DFT results

| crystal | space group | theory | result |
|---|---|---|---|
| LuFeH5 | Cmcm | r2SCAN meta-GGA | mean Bader charge (Lu) 1.98 e; mean Bader charge (Fe) 0.43 e; mean Bader charge (H) -0.48 e |
| V2FeGe | Ama2 | r2SCAN meta-GGA | mean Bader charge (V) 0.66 e; mean Bader charge (Fe) -0.26 e; mean Bader charge (Ge) -1.07 e |
| Sr3Ag3Ga | C2/m | r2SCAN meta-GGA | mean Bader charge (Sr) 1.30 e; mean Bader charge (Ag) -1.14 e; mean Bader charge (Ga) -0.48 e |
| LaFe4Ga8 | I4/mmm | r2SCAN meta-GGA | mean Bader charge (La) 1.39 e; mean Bader charge (Fe) -0.06 e; mean Bader charge (Ga) -0.14 e |
| In3AsSe3 | Pmn2_1 | r²SCAN+rVV10 | mean Bader charge (In) 1.02 e; mean Bader charge (As) -0.84 e; mean Bader charge (Se) -0.74 e |
| Cs2KBi2Cl9 | P321 | r²SCAN+rVV10 | mean Bader charge (Cs) 0.88 e; mean Bader charge (K) 0.90 e; mean Bader charge (Bi) 1.71 e; mean Bader charge (Cl) -0.68 e |
| K2PmTbSe4 | P2/m | r²SCAN+rVV10 | mean Bader charge (K) 0.80 e; mean Bader charge (Pm) 1.88 e; mean Bader charge (Tb) 1.90 e; mean Bader charge (Se) -1.34 e |
| Ti2CoIr2CuAl2 | P-4m2 | r2SCAN meta-GGA | mean Bader charge (Ti) 1.50 e; mean Bader charge (Co) -0.57 e; mean Bader charge (Ir) -2.87 e; mean Bader charge (Cu) -0.54 e; mean Bader charge (Al) 1.92 e |
| Y6AlSi2 | Immm | r2SCAN meta-GGA | mean Bader charge (Y) 1.09 e; mean Bader charge (Al) -2.52 e; mean Bader charge (Si) -2.02 e |
| Mg3Rh2Cu3 | Pmmm | r2SCAN meta-GGA | mean Bader charge (Mg) 1.57 e; mean Bader charge (Rh) -1.58 e; mean Bader charge (Cu) -0.52 e |
| La5P4O | I4 | r²SCAN+rVV10 | mean Bader charge (La) 1.69 e; mean Bader charge (P) -1.75 e; mean Bader charge (O) -1.43 e |
| MgRhF6 | R-3 | r2SCAN meta-GGA | mean Bader charge (Mg) 1.81 e; mean Bader charge (Rh) 2.08 e; mean Bader charge (F) -0.65 e |